Simulation summary

Formula; Space group; Method; Remark; Result
AuCoS2; R-3m; PET-OMat-S+D3(BJ) (machine-learned potential); -; "Hill-averaged shear modulus GH 41.97 GPa; polycrystalline Young's modulus (Hill) 111.5 GPa; highest Gamma-point phonon wavenumber of the calculated cell 426.9 cm-1; νH 0.329; polycrystalline longitudinal elastic wave velocity vl 4.506 km s⁻¹; shear sound speed (polycrystalline) 2.275 km s⁻¹"
ZrNb2C; Cmmm; PET-OMat-S (machine-learned potential); doubtful: the cell is unstable against strain in DFT; "Hill-averaged shear modulus GH 48.85 GPa; polycrystalline Young's modulus (Hill) 133.5 GPa; νH 0.366; polycrystalline longitudinal elastic wave velocity vl 5.648 km s⁻¹; shear sound speed (polycrystalline) 2.594 km s⁻¹; elastic-constant Debye temperature TD 341.6 K"
LiScTe2; R-3m; PET-MAD-S 1.6 (machine-learned potential); -; "Hill-averaged shear modulus GH 22.08 GPa; polycrystalline Young's modulus (Hill) 55.59 GPa; elastic stiffness constant C11 78.09 GPa; elastic stiffness constant C12 22.86 GPa; elastic stiffness constant C13 22.08 GPa; elastic stiffness constant C33 58.76 GPa"
TaNbCo3Ag; R3m; SevenNet-l3i5 (machine-learned potential); -; "Hill-averaged shear modulus GH 42.63 GPa; polycrystalline Young's modulus (Hill) 117.1 GPa; elastic stiffness constant C11 246.8 GPa; elastic stiffness constant C12 132.3 GPa; elastic stiffness constant C13 98.07 GPa; elastic stiffness constant C33 236.6 GPa"
HfPd3Au2; Cmmm; SevenNet-l3i5 (machine-learned potential); -; "Hill-averaged shear modulus GH 41.62 GPa; polycrystalline Young's modulus (Hill) 114.1 GPa; νH 0.370; polycrystalline longitudinal elastic wave velocity vl 3.727 km s⁻¹; shear sound speed (polycrystalline) 1.691 km s⁻¹; elastic-constant Debye temperature TD 220.9 K"
Ca2ZnF6; P-3m1; DFT (PBEsol); -; "Hill-averaged shear modulus GH 34.53 GPa; polycrystalline Young's modulus (Hill) 92.50 GPa; elastic stiffness constant C11 125.8 GPa; elastic stiffness constant C12 68.67 GPa; elastic stiffness constant C13 81.57 GPa"
Sc2InAlGaN5; Cm; PET-MAD-S 1.6 (machine-learned potential); -; "Hill-averaged shear modulus GH 119.3 GPa; polycrystalline Young's modulus (Hill) 301.2 GPa; highest Gamma-point phonon wavenumber of the calculated cell 703.8 cm-1; energy relative to the composition-weighted average of Sc2InAl2N5 and Sc2InGa2N5 in their C2/m forms 2.028 meV atom⁻¹; νH 0.262; polycrystalline longitudinal elastic wave velocity vl 7.969 km s⁻¹"
In2Ga2Te5S; Cm; MACE-MPA-0+D3(BJ) (machine-learned potential); -; "Hill-averaged shear modulus GH 8.46 GPa; polycrystalline Young's modulus (Hill) 23.33 GPa; highest Gamma-point phonon wavenumber of the calculated cell 241.3 cm-1; energy relative to the composition-weighted average of InGaS3 and InGaTe3 in their Cmc21 forms 38.62 meV atom⁻¹; νH 0.380"
LaGaF6; Fm-3m; SevenNet-l3i5 (machine-learned potential); -; "Hill-averaged shear modulus GH 28.92 GPa; polycrystalline Young's modulus (Hill) 77.86 GPa; elastic stiffness constant C11 197.9 GPa; elastic stiffness constant C12 27.56 GPa; elastic stiffness constant C44 11.14 GPa; νH 0.346"
YScInN3; P3m1; PET-OMAD-S (machine-learned potential); -; "Hill-averaged shear modulus GH 98.08 GPa; polycrystalline Young's modulus (Hill) 248.3 GPa; elastic stiffness constant C11 335.5 GPa; elastic stiffness constant C12 110.0 GPa; elastic stiffness constant C13 93.70 GPa; elastic stiffness constant C33 324.1 GPa"
KLiSO4; F-43m; vdW-DF2; -; "Hill-averaged shear modulus GH 12.48 GPa; polycrystalline Young's modulus (Hill) 34.21 GPa; elastic stiffness constant C11 49.58 GPa; elastic stiffness constant C12 41.38 GPa; elastic stiffness constant C44 25.14 GPa"
RaHfO3; Pm-3m; PET-MAD-S 1.6 (machine-learned potential); -; "Hill-averaged shear modulus GH 81.06 GPa; polycrystalline Young's modulus (Hill) 205.4 GPa; elastic stiffness constant C11 271.1 GPa; elastic stiffness constant C12 84.56 GPa; elastic stiffness constant C44 73.81 GPa; νH 0.267"
Li3AgI4; I-42m; SevenNet-0 (machine-learned potential); -; "Hill-averaged shear modulus GH 4.34 GPa; polycrystalline Young's modulus (Hill) 11.80 GPa; elastic stiffness constant C11 18.51 GPa; elastic stiffness constant C12 13.85 GPa; elastic stiffness constant C13 11.81 GPa; elastic stiffness constant C33 15.93 GPa"
CsAlC2O6; R-3; DFT (PBEsol); -; "Hill-averaged shear modulus GH 32.58 GPa; polycrystalline Young's modulus (Hill) 83.47 GPa; elastic stiffness constant C11 164.8 GPa; elastic stiffness constant C12 27.69 GPa; elastic stiffness constant C13 38.49 GPa"
Ti3Al3Si2C4; P-3m1; PET-OMat-S (machine-learned potential); -; "Hill-averaged shear modulus GH 56.93 GPa; polycrystalline Young's modulus (Hill) 151.6 GPa; elastic stiffness constant C11 299.6 GPa; elastic stiffness constant C12 86.82 GPa; elastic stiffness constant C13 80.19 GPa; elastic stiffness constant C33 261.7 GPa"
CaYAgS3; C2/m; SevenNet-l3i5 (machine-learned potential); -; "Hill-averaged shear modulus GH 24.79 GPa; polycrystalline Young's modulus (Hill) 65.63 GPa; νH 0.324; polycrystalline longitudinal elastic wave velocity vl 4.796 km s⁻¹; shear sound speed (polycrystalline) 2.450 km s⁻¹; elastic-constant Debye temperature TD 290.2 K"
BaSr2Ca3Mg6; C2/m; SevenNet-0 (machine-learned potential); -; "Hill-averaged shear modulus GH 8.85 GPa; polycrystalline Young's modulus (Hill) 23.19 GPa; highest Gamma-point phonon wavenumber of the calculated cell 155.2 cm-1; energy relative to the composition-weighted average of BaCaMg2 and SrCaMg2 in their P4/mmm forms -0.178 meV atom⁻¹; νH 0.310; polycrystalline longitudinal elastic wave velocity vl 3.740 km s⁻¹"
ordered Cd0.25Hg0.75Te; I-42m; DFT (PBEsol); -; "Hill-averaged shear modulus GH 14.16 GPa; polycrystalline Young's modulus (Hill) 38.18 GPa; elastic stiffness constant C11 52.70 GPa; elastic stiffness constant C12 36.44 GPa; elastic stiffness constant C13 36.44 GPa; elastic stiffness constant C33 52.61 GPa"
Ti3WIr2; P4/mmm; MACE-MPA-0 (machine-learned potential); doubtful: the cell is unstable against strain in DFT; "Hill-averaged shear modulus GH 64.94 GPa; polycrystalline Young's modulus (Hill) 176.3 GPa; elastic stiffness constant C11 248.8 GPa; elastic stiffness constant C12 185.9 GPa; elastic stiffness constant C13 164.9 GPa; elastic stiffness constant C33 329.3 GPa"
BaSnHgO2Cl2; Cm; r2SCAN meta-GGA; -; "Hill-averaged shear modulus GH 15.11 GPa; polycrystalline Young's modulus (Hill) 39.37 GPa; νH 0.303; polycrystalline longitudinal elastic wave velocity vl 3.053 km s⁻¹; shear sound speed (polycrystalline) 1.624 km s⁻¹"
Sr2PtP; Amm2; PET-OMat-S (machine-learned potential); -; "Hill-averaged shear modulus GH 21.56 GPa; polycrystalline Young's modulus (Hill) 56.39 GPa; νH 0.308; polycrystalline longitudinal elastic wave velocity vl 3.533 km s⁻¹; shear sound speed (polycrystalline) 1.862 km s⁻¹; elastic-constant Debye temperature TD 207.2 K"
AgSeF6; Fm-3m; PET-MAD-S 1.6 (machine-learned potential); -; "Hill-averaged shear modulus GH 5.80 GPa; polycrystalline Young's modulus (Hill) 16.68 GPa; elastic stiffness constant C11 79.11 GPa; elastic stiffness constant C12 27.06 GPa; elastic stiffness constant C44 0.53 GPa; νH 0.437"
Cs2KRbAu2P2; Pm; DFT (PBEsol); -; "Hill-averaged shear modulus GH 7.02 GPa; polycrystalline Young's modulus (Hill) 18.91 GPa; highest Gamma-point phonon wavenumber of the calculated cell 307.6 cm-1; energy relative to the composition-weighted average of Cs3RbAu2P2 and K3RbAu2P2 in their Pm forms 8.750 meV atom⁻¹; νH 0.347; polycrystalline longitudinal elastic wave velocity vl 2.312 km s⁻¹"
V2PdCuS4; P-3m1; PET-MAD-S 1.6 (machine-learned potential); -; "Hill-averaged shear modulus GH 44.68 GPa; polycrystalline Young's modulus (Hill) 117.9 GPa; elastic stiffness constant C11 169.9 GPa; elastic stiffness constant C12 48.51 GPa; elastic stiffness constant C13 52.68 GPa; elastic stiffness constant C33 403.1 GPa"